Simulation summary

formula; symmetry; functional; remark; result
Ga2Hf2O7; C2/m; DFT-PBEsol; -; hole eff. mass (directional harmonic avg.) 1.692 mₑ
NaO2Rb5Te; P4/mmm; DFT-PBEsol; doubtful; hole eff. mass (directional harmonic avg.) 2.243 mₑ
MgO6SiY2; I4/m; DFT-HSE06; doubtful; hole eff. mass (directional harmonic avg.) 2.157 mₑ
C2NaO2; C2/m; DFT (LDA); doubtful: it relaxed to a cell whose proportions differ from the given one's by over 8%; hole eff. mass (directional harmonic avg.) 2.789 mₑ
Ca2BiNbO6; R-3; SCAN; -; hole eff. mass (directional harmonic avg.) 0.517 mₑ
CdPb4S3Se2; I4mm; optB88-vdW; doubtful: the gap is so narrow that the bands may be inverted; hole eff. mass (directional harmonic avg.) 0.261 mₑ
Cd3HgMn2Te6; P3m1; DFT-r2SCAN; not the ground state; "hole eff. mass (directional harmonic avg.) 0.202 mₑ; highest spin moment of any atom 4.588 μ_B"
O8ScTa2Y; P2; DFT-r2SCAN; doubtful; hole eff. mass (directional harmonic avg.) 2.730 mₑ
stannite-type copper zinc silicon sulfide; -; WC; -; hole eff. mass (directional harmonic avg.) 0.485 mₑ
AgBiBr8Cr2; I422; DFT-r2SCAN; not the ground state; hole eff. mass (directional harmonic avg.) 5.041 mₑ
AlAsBGa2N3; Pm; r2SCAN-L; -; hole eff. mass (directional harmonic avg.) 0.357 mₑ
AsB3PSb; P3m1; DFT-PBEsol; -; "hole eff. mass (directional harmonic avg.) 0.267 mₑ; G_VRH 114.3 GPa; Hill-averaged Young's modulus 266.5 GPa; single-crystal elastic constant C11 292.4 GPa; single-crystal elastic constant C12 55.51 GPa"
Ge3SeS5; R3; DFT (LDA); -; hole eff. mass (directional harmonic avg.) 0.457 mₑ
Cs6Au4BrCl; I4/mmm; rMS-RPBEl; -; "hole eff. mass (directional harmonic avg.) 0.595 mₑ; alloy formation enthalpy from the P4/mmm parent compounds Cs3Au2Br and Cs3Au2Cl 1.060 meV/atom"
sodium zinc arsenate; I-4; DFT-PBEsol; doubtful: two programs disagree under PBEsol; hole eff. mass (directional harmonic avg.) 5.597 mₑ
AsIn2PSe8; P1; vdW-DF-cx; doubtful: the gap is so narrow that the bands may be inverted; hole eff. mass (directional harmonic avg.) 0.507 mₑ